Calculated properties

hybrid DFT (HSE06) run on PbBe7S5Se3 (P3m1) finished: formation energy = -0.9 eV/atom
SevenNet-l3i5 (machine-learned potential) run on W₆MoRh (Cmmm, No. 65) finished: lowest optical phonon at the zone centre (negative if imaginary) = 91.48 cm⁻¹
MACE-MPA-0 (machine-learned potential) run on TaMnIrNi (Pmmm, No. 47) (remark: without LO-TO splitting) finished: highest zone-center phonon frequency = 231 cm-1
SCAN run on Hf₂ZnCd (P4/mmm, No. 123) (remark: doubtful: it includes the strain energy of another functional's geometry) finished: formation energy = -0.1 eV/atom
DFT (PBEsol) run on PdBr4 (I41md) finished: calculated band gap = 0.0 eV
DFT (r2SCAN) run on BaCaCdSb₂ (Cmc2₁, No. 36) finished: formation energy = -1.1 eV/atom
DFT (PBEsol) run on Nb2WMoC4 (P3m1) finished: bulk modulus = 333 GPa
SevenNet-0 (machine-learned potential) run on BaRh₃Al₂ (P6/mmm, No. 191) finished: shear modulus (Hill average) = 37.68 GPa, Young's modulus (Hill average) = 101.3 GPa, elastic constant C11 = 143.0 GPa, elastic constant C12 = 66.71 GPa, elastic constant C13 = 104.4 GPa, elastic constant C33 = 175.1 GPa
DFT (r2SCAN) run on Al₄AsSb₃ (Amm2, No. 38), at 2 gigapascals (remark: without LO-TO splitting) finished: highest zone-center phonon frequency = 366 cm-1
DFT (PBEsol) run on CsLiSnCl₆ (P312, No. 149) finished: volume = 31 Å³/atom
DD-r2SCANH run on Be₂SSe (I-42d, No. 122), at 15 gigapascals finished: calculated smallest direct gap = 3.878 eV
DFT-LDA run on MgHg₃Zn₂S₂Se₄ (P1, No. 1) finished: formation energy = -0.6 eV/atom